LAK on r2SCAN geometries gives an In atom (bonded to 5 O; 3.05 Å from the defect) at interstitial H (charge +1; as a hydroxyl; nearest metals Ga at 2.3 Å, Ga at 2.4 Å, In at 2.5 Å, Ga at 3.0 Å and In at 3.0 Å) in a-In-Ga-O (cation ratio In:Ga = 1:2) (remark: such values missed their lab check, which had only other elements; a learned potential made the glass) a quadrupole coupling C_Q of ¹¹⁵In of 293 MHz.
r2SCAN predicts that an In atom (bonded to 6 O at 2.14 to 2.26 Å) in a-In-Zn-O (cation ratio In:Zn = 2:1) (defect-free, quenched sample 4) (remark: such values missed their lab check, which had only other elements; a learned potential made the glass) has a quadrupole coupling C_Q of ¹¹⁵In of 114 MHz and a field-gradient asymmetry η of 0.86.
r2SCAN predicts that an In atom (bonded to 6 O at 2.03 to 2.30 Å) in amorphous In-Ga oxide (In:Ga = 1:1) (defect-free, quenched sample 6) (remark: such values missed their lab check, which had only other elements; a learned potential made the glass) has a quadrupole coupling C_Q of ¹¹⁵In of -241 MHz and a field-gradient asymmetry η of 0.57.
r2SCAN gives an In atom (with a share of the trapped electrons; neighbours O at 2.06, 2.16, 2.18 and 2.43 Å; nearest metal In at 2.85 Å; 2.09 Å from the defect) at an O vacancy holding one H (charge -1; as H on metal; the missing O was bonded to 3 In and 1 Zn; nearest metals In at 2.1 Å, In at 2.1 Å, Zn at 2.2 Å, In at 2.6 Å and Zn at 3.7 Å) in amorphous In-Ga-Zn oxide (In:Ga:Zn = 10:1:1) (remark: such values missed their lab check, which had only other elements; a learned potential made the glass; it may ionize in a larger cell; metals trap two of the electrons, and in HSE06 such forms are almost never as stable as charge +1) a quadrupole coupling C_Q of ¹¹⁵In of -224 MHz and a field-gradient asymmetry η of 0.54.
HSE06 on r2SCAN geometries predicts that an In atom (bonded to 5 O; 3.27 Å from the defect) at an O vacancy (charge +2; the missing O was bonded to 1 In and 3 Zn; nearest metals Zn at 2.1 Å, Zn at 2.1 Å, In at 2.5 Å, Zn at 2.8 Å and In at 3.3 Å) in amorphous In-Zn oxide (In:Zn = 1:3) (remark: such values missed their lab check, which had only other elements; a learned potential made the glass) has a quadrupole coupling C_Q of ¹¹⁵In of -98 MHz.
HSE06 on r2SCAN geometries predicts that an In atom (bonded to 6 O; 3.50 Å from the defect) at an O vacancy (charge 0; the missing O was bonded to 4 In; nearest metals In at 1.8 Å, In at 2.1 Å, In at 2.2 Å, In at 2.8 Å and In at 3.5 Å) in In-Ga-Zn oxide (amorphous, 4:1:1 metal atomic ratio) (remark: such values missed their lab check, which had only other elements; a learned potential made the glass; includes a lasting rearrangement of the glass; the sign means little, as η is near 1) has a quadrupole coupling C_Q of ¹¹⁵In of 245 MHz.
HSE06 on r2SCAN geometries predicts that an In atom (bonded to 5 O; 3.78 Å from the defect) at an O vacancy with one H 3.7 Å away (charge +1; as H on metal; the missing O was bonded to 3 In and 1 Zn; the metals nearest to the vacant site are Zn at 1.6 Å, In at 2.1 Å, In at 2.6 Å, Zn at 3.0 Å and In at 3.0 Å) in In-Ga-Zn oxide (amorphous, 5:1:3 metal atomic ratio) (remark: such values missed their lab check, which had only other elements; a learned potential made the glass) has a quadrupole coupling C_Q of ¹¹⁵In of -231 MHz.
r2SCAN predicts that an In atom (with a share of the trapped electrons; neighbours O at 2.09, 2.11 and 2.25 Å; nearest metal Zn at 2.56 Å; 2.18 Å from the defect) at an O vacancy holding one H (charge -1; as H on metal; the missing O was bonded to 2 In, 1 Ga and 1 Zn; nearest metals Ga at 2.1 Å, In at 2.2 Å, Zn at 2.2 Å, In at 2.4 Å and Zn at 3.2 Å) in In-Ga-Zn oxide (amorphous, 1:3:2 metal atomic ratio) (remark: such values missed their lab check, which had only other elements; a learned potential made the glass; it may ionize in a larger cell; metals trap two of the electrons, and in HSE06 such forms are almost never as stable as charge +1) has a quadrupole coupling C_Q of ¹¹⁵In of -350 MHz and a field-gradient asymmetry η of 0.76.
LAK on r2SCAN geometries gives an In atom (bonded to 6 O; 3.73 Å from the defect) at an O vacancy holding one H (charge +1; as H on metal; the missing O was bonded to 4 In; nearest metals In at 2.0 Å, In at 2.3 Å, In at 2.4 Å, In at 2.5 Å and In at 3.3 Å) in a-In-Ga-O (cation ratio In:Ga = 2:1) (remark: such values missed their lab check, which had only other elements; a learned potential made the glass; includes a lasting rearrangement of the glass) a quadrupole coupling C_Q of ¹¹⁵In of 133 MHz.
HSE06 on r2SCAN geometries gives an In atom (bonded to 6 O; 3.94 Å from the defect) at interstitial H (charge -1; as a hydroxyl; nearest metals Ga at 2.3 Å, Ga at 2.5 Å, In at 2.6 Å, In at 3.1 Å and In at 3.2 Å) in amorphous In-Ga-Zn oxide (In:Ga:Zn = 3:2:1) (remark: such values missed their lab check, which had only other elements; a learned potential made the glass; metals trap two of the electrons, and in HSE06 such forms are almost never as stable as charge +1; includes a lasting rearrangement of the glass) a quadrupole coupling C_Q of ¹¹⁵In of -194 MHz.
r2SCAN predicts that an In atom (bonded to 6 O at 2.09 to 2.43 Å) in a-In-Ga-O (cation ratio In:Ga = 3:1) (defect-free, quenched sample 7) (remark: such values missed their lab check, which had only other elements; a learned potential made the glass) has a quadrupole coupling C_Q of ¹¹⁵In of -230 MHz and a field-gradient asymmetry η of 0.47.
r2SCAN predicts that an In atom (bonded to 6 O at 2.12 to 2.26 Å) in a-In-Zn-O (cation ratio In:Zn = 5:1) (defect-free, quenched sample 7) (remark: such values missed their lab check, which had only other elements; a learned potential made the glass) has a quadrupole coupling C_Q of ¹¹⁵In of -125 MHz and a field-gradient asymmetry η of 0.88.